Calculated properties

SevenNet-l3i5 (machine-learned potential) gives monoclinic Au2Ag2Ga (space group C2/c) a wavenumber of the lowest-lying optical phonon at the Brillouin zone centre (negative if imaginary) of 19.96 cm^-1.
Stillinger-Weber (force field) predicts that a sheet of WMoS3Se has a wavenumber of the lowest-lying optical phonon at the Brillouin zone centre (negative if imaginary) of 130.3 cm^-1.
SevenNet-0 (machine-learned potential) predicts that hexagonal Y3PdNiCuSi3 (space group P-6) has a wavenumber of the lowest-lying optical phonon at the Brillouin zone centre (negative if imaginary) of 66.00 cm^-1.
PET-OMAD-S (machine-learned potential) predicts that monoclinic PtCuZn4 (space group C2/m) has a wavenumber of the lowest-lying optical phonon at the Brillouin zone centre (negative if imaginary) of 90.99 cm^-1.